Calculated properties

formula, system, functional, remark, "ΔE_rxn per added molecule, 2.7 → 3.6 nm⁻² [eV]", "ΔE_rxn per added molecule, 3.6 → 4.5 nm⁻² [eV]"
a-Al₂O₃ (7.2 OH/nm²), "inhibitor layer of FC6H4NH2 (bound by FC6H4NH2 + OH* → C6H5NF* + H2O), 1.11 nm² cell", ωB97M-V//r2SCAN+rVV10, r2SCAN+rVV10 missed its lab check on layers' densities and losses; one patch of a glass that a learned potential made; the full layer is unfavourable at 200 °C and 100 Pa; the slab has a lower form, 0.15, 0.42